Relaxed structures from a DFT study of these cases:
- tetrakis(dimethylamido)hafnium adsorbed on a full inhibitor layer of butanal (bound by butanal → C4H7O* + ½ H2; 6.1 per nm²) on bare Co(0001)
- the reaction Hf(NMe2)4 → C8H23HfN4* + H* (by C-H scission; Hf(NMe2)4 = tetrakis(dimethylamido)hafnium) at a full inhibitor layer of butanal (bound by butanal → C4H7O* + ½ H2; 6.1 per nm²) on bare Co(0001)
- the reaction Hf(NMe2)4 → Hf(NMe2)3* + NMe2* (Hf(NMe2)4 = tetrakis(dimethylamido)hafnium) at a full inhibitor layer of butanal (bound by butanal → C4H7O* + ½ H2; 6.1 per nm²) on bare Co(0001)
- the reaction [C4H7O]* + Hf(NMe2)4 → NMe2* + [C4H7O]Hf(NMe2)3* (Hf(NMe2)4 = tetrakis(dimethylamido)hafnium) at a full inhibitor layer of butanal (bound by butanal → C4H7O* + ½ H2; 6.1 per nm²) on bare Co(0001)
- tetrakis(dimethylamido)hafnium adsorbed on a full inhibitor layer of butanal (bound by butanal → C4H7O* + ½ H2; 6.1 per nm²), less one molecule per cell, on bare Co(0001)
- the reaction Hf(NMe2)4 → C8H23HfN4* + H* (by C-H scission; Hf(NMe2)4 = tetrakis(dimethylamido)hafnium) at a full inhibitor layer of butanal (bound by butanal → C4H7O* + ½ H2; 6.1 per nm²), less one molecule per cell, on bare Co(0001)
- the reaction [C4H7O]* + Hf(NMe2)4 → NMe2* + [C4H7O]Hf(NMe2)3* (Hf(NMe2)4 = tetrakis(dimethylamido)hafnium) at a full inhibitor layer of butanal (bound by butanal → C4H7O* + ½ H2; 6.1 per nm²), less one molecule per cell, on bare Co(0001)
- the reaction Hf(NMe2)4 → Hf(NMe2)3* + NMe2* (Hf(NMe2)4 = tetrakis(dimethylamido)hafnium) at a full inhibitor layer of butanal (bound by butanal → C4H7O* + ½ H2; 6.1 per nm²), less one molecule per cell, on bare Co(0001)

They can include metastable forms and reference structures, such as a clean host or a free molecule. Learned potentials proposed many of the starting structures, and made any amorphous part.

A slab (C32Co112H56O8, net moment 198 μB), relaxed in r2SCAN+rVV10 with the first 56 atoms held:
208
Lattice="13.0347 0 0 -6.5174 11.2884 0 0 0 25" pbc="T T F"
Co 3.724 0.537 6
Co 10.242 0.537 6
Co -0.466 1.344 6
Co 6.052 1.344 6
Co 1.862 2.15 6
Co 8.38 2.15 6
Co 4.19 2.957 6
Co 10.707 2.957 6
Co 0 3.763 6
Co 6.517 3.763 6
Co 2.328 4.569 6
Co 8.845 4.569 6
Co -1.862 5.375 6
Co 4.655 5.375 6
Co 0.465 6.182 6
Co 6.983 6.182 6
Co -3.724 6.988 6
Co 2.793 6.988 6
Co -1.397 7.794 6
Co 5.121 7.794 6
Co 0.931 8.601 6
Co 7.448 8.601 6
Co -3.259 9.407 6
Co 3.259 9.407 6
Co -0.931 10.213 6
Co 5.586 10.213 6
Co -5.121 11.02 6
Co 1.397 11.02 6
Co 5.121 0.269 8.001
Co 11.638 0.269 8.001
Co 0.931 1.075 8.001
Co 7.448 1.075 8.001
Co 3.259 1.881 8.001
Co 9.776 1.881 8.001
Co -0.931 2.688 8.001
Co 5.586 2.688 8.001
Co 1.397 3.494 8.001
Co 7.914 3.494 8.001
Co 3.724 4.3 8.001
Co 10.242 4.3 8.001
Co -0.465 5.107 8.001
Co 6.052 5.107 8.001
Co 1.862 5.913 8.001
Co 8.38 5.913 8.001
Co -2.328 6.719 8.001
Co 4.19 6.719 8.001
Co 0 7.526 8.001
Co 6.517 7.526 8.001
Co -4.19 8.332 8.001
Co 2.328 8.332 8.001
Co -1.862 9.138 8.001
Co 4.655 9.138 8.001
Co 0.466 9.945 8.001
Co 6.983 9.945 8.001
Co -3.724 10.751 8.001
Co 2.793 10.751 8.001
Co 6.05 1.349 10.03
Co 8.392 2.153 10.014
Co 10.707 2.966 10.05
Co 4.657 5.374 10.038
Co 2.807 6.979 10.037
Co -1.388 7.78 10.006
Co -3.253 9.401 10.032
Co -0.895 10.212 10.035
Co 5.576 10.203 10.012
Co -5.112 11.037 10.039
Co 3.724 0.535 10.054
Co 10.254 0.524 10.059
Co -0.467 1.339 10.074
Co 1.878 2.165 10.054
Co 4.204 2.956 10.087
Co -0.005 3.767 10.055
Co 6.5 3.755 10.063
Co 2.342 4.585 10.083
Co 8.858 4.588 10.055
Co -1.853 5.389 10.079
Co 0.471 6.193 10.08
Co 6.993 6.185 10.077
Co -3.713 7.014 10.109
Co 5.138 7.786 10.091
Co 0.945 8.613 10.063
Co 7.459 8.601 10.103
Co 3.276 9.417 10.082
Co 1.408 11.016 10.079
Co 5.146 0.238 11.94
Co 7.465 1.109 11.948
Co 9.763 1.875 11.935
Co 7.903 3.499 11.901
Co 2.347 8.307 11.926
Co -1.84 9.13 11.925
Co 11.642 0.23 12.026
Co 0.939 1.079 11.975
Co -0.966 2.669 12.033
Co 1.362 3.508 11.984
Co -0.444 5.079 12.042
Co 6.044 5.101 12.01
Co 1.841 5.918 12.041
Co 8.405 5.91 12.029
Co 4.181 6.655 12.009
Co -0.026 7.58 12.014
Co 6.977 10.011 11.954
Co -3.703 10.709 11.96
Co 3.359 1.811 12.057
Co 5.621 2.62 12.102
Co 3.704 4.234 12.063
Co 10.304 4.282 12.064
Co -2.299 6.72 12.058
Co 6.555 7.514 12.086
Co -4.159 8.354 12.138
Co 4.674 9.099 12.081
Co 0.462 9.929 12.091
Co 2.817 10.72 12.093
O 1.952 2.272 13.538
C 2.842 3.273 13.507
C 8.181 0.54 13.582
C -3.019 6.023 13.628
C 0.615 6.931 13.645
C -5.265 9.503 13.579
O 9.288 4.942 13.73
C -1.059 2.023 13.787
C 6.284 4.505 13.767
O 0.632 5.636 13.764
O 7.619 8.218 13.805
C 4.415 8.331 13.782
O 1.565 10.537 13.756
O 6.227 3.251 13.942
O 11.777 0.796 13.996
O 4.048 7.139 13.984
H -4.242 11.198 14.385
H 9.095 2.243 14.484
H 1.622 8.528 14.62
H -0.259 3.754 14.733
H 7.108 6.214 14.726
H -2.153 7.63 14.713
C 8.486 1.381 14.792
H 3.793 4.703 14.781
H 5.231 10.05 14.757
C -4.877 10.379 14.751
C 3.111 3.855 14.866
C -2.776 6.757 14.919
C 0.932 7.725 14.889
C -0.874 2.894 15.002
C 6.51 5.342 14.998
C 4.625 9.182 15.009
H 7.521 1.831 15.064
H 0.008 8.263 15.149
H -5.807 10.878 15.066
H -1.874 3.302 15.208
H 2.149 4.262 15.206
H -3.763 7.132 15.217
H 3.626 9.581 15.231
H 5.528 5.757 15.262
H 4.579 2.43 15.533
H -3.278 9.243 15.605
H 10.102 0.34 15.74
H -1.213 5.531 15.733
H 2.405 6.469 15.799
H 2.916 1.993 15.899
C 3.619 2.828 15.876
H 8.092 4.195 15.867
C -4.217 9.688 15.938
C 9.097 0.678 15.997
H 0.665 1.779 15.984
H 6.148 8.011 15.957
C -2.178 5.93 16.052
C 1.466 6.949 16.085
C -0.321 2.183 16.233
C 7.126 4.6 16.178
C 5.183 8.447 16.223
H 1.99 11.075 16.234
H -2.825 5.073 16.261
H -4.852 8.866 16.28
H 6.504 3.741 16.445
H 0.773 6.149 16.358
H 12.08 1.328 16.483
H 4.526 7.613 16.488
H 3.331 0.099 16.804
H 9.72 2.511 16.98
H 2.4 8.666 17.024
H 7.909 6.388 17.122
H -1.391 7.655 17.101
H 6.003 10.226 17.149
C -3.933 10.644 17.089
C 9.155 1.602 17.207
H 0.412 3.989 17.187
C 3.751 3.437 17.265
H 4.42 4.302 17.254
C -2.002 6.773 17.308
C 1.697 7.868 17.278
C -0.212 3.124 17.425
C 7.303 5.515 17.381
C 5.348 9.39 17.407
H -4.834 11.179 17.401
H 8.154 1.91 17.52
H 2.782 3.777 17.638
H 0.768 8.343 17.602
H -1.194 3.501 17.721
H 6.34 5.887 17.744
H -2.965 7.123 17.688
H 4.388 9.811 17.717
H 4.152 2.716 17.981
H -3.548 10.105 17.957
H 9.64 1.116 18.057
H -1.511 6.207 18.102
H 2.109 7.322 18.129
H 7.797 4.999 18.208
H 0.228 2.623 18.29
H 5.784 8.878 18.268
